Hf2N2O (space group I4/mmm), (101) surface, 11.2 Å film / PW91 (remark: doubtful: it includes the strain energy of another functional's geometry) / specific surface energy 1.04 J/m²
rock-salt HfC, substitutional P on the C site, sublattice concentration 1/16 / r2SCAN+rVV10 (remark: doubtful: it includes the strain energy of another functional's geometry) / substitutional energy 0.63 eV
B2 ZnGd (110), 7.7 Å thick / GGA-PBE / average nearest-neighbour interatomic distance 3.073 Å / slab thickness between the outermost nuclei 5.008 Å / minimum atomic pair distance r_min 3.061 Å
VIr, thin (110)-oriented layer, approximately 8 Å thick, with Pt on the outermost Ir sites / LDA / mean density of states in a window of roughly ±0.2 eV centred on E_F 1.354 states/eV per atom / largest local magnetic moment (spin contribution) 0.000 μ_B
Ti2ZrHfN4 (space group I-4m2), neutral N vacancy (next to 1 Hf, 3 Ti and 2 Zr), 32-atom supercell, referenced to the pure elements / GGA-PBE / formation energy 2.78 eV
GaInAsSb (space group R3m), substitutional Ti on the In site, sublattice concentration 1/7 / SevenNet-0 (machine-learned potential) / substitutional energy -0.18 eV
L10 AuCu (space group P4/mmm), (110) surface, 4.0 Å film / GGA-PBE / E_vac − E_F 5.20 eV
Si2GeC (space group Cm) / GGA-PBEsol / mean density of states in a window of roughly ±0.2 eV centred on E_F 0.141 states/eV per atom